hydroxylated α-quartz SiO2(0001) (9.7 geminal silanols/nm²) after adsorption of 5.6 HF/nm², 1.44 nm² cell by HSE06//r²SCAN+rVV10 => highest occupied level of the slab (relative to vacuum) -9.00 eV, lowest unoccupied level of the slab (relative to vacuum) -1.59 eV
H-passivated Si(100)-2×1 with each dimer atom bonded to one H, full inhibitor layer of aniline (bound by aniline → C6H6N* + H*, opening a bond of the surface), 1.18 nm² cell, 3.4 molecules per nm² by r²SCAN+rVV10 (remark: this layer may not form) => highest occupied level of the slab (relative to vacuum) -5.03 eV, lowest unoccupied level of the slab (relative to vacuum) -3.34 eV